Simulation summary

Calculations on a surface Rh atom (bonded to 9 Rh, and to Cl of the adsorbate; level with the adsorbate-free surface's top heavy atom; one of 6 alike) beside intact adsorbed TiCl4 on uncovered (111) face of rhodium (at a coverage of 1.01/nm²) with PBEsol ΔSCF on r²SCAN+rVV10 geometries (remark: its lab check passed, but had no case like this) yield a Rh 3d5/2 core-level binding energy relative to E_F (calibrated against one experimental peak) of 306.82 eV and a binding energy offset of the rhodium 3d5/2 photoemission peak from the substrate's own peak of -0.40 eV.